B3LYP run on 2H-WTe2, two-dimensional structure, 3 layers finished: calculated minimum direct band gap = 1.794 eV
HSE06@PBE run on monoclinic GaAlS3(100) slab (space group C2/m, monoclinic), 7.6 Å film finished: calculated minimum direct band gap = 2.349 eV
MS2 run on BiSbSTe2 (space group R3m), sheet, 2 layers finished: calculated minimum direct band gap = 0.425 eV
GLLB-SC run on β-Si3N4(0001) slab (space group P63/m, hexagonal), 4.4 Å film finished: calculated minimum direct band gap = 3.398 eV [expt.: bulk Si3N4 (γ, spinel, Fd-3m): band gap = 5.05 eV (direct)]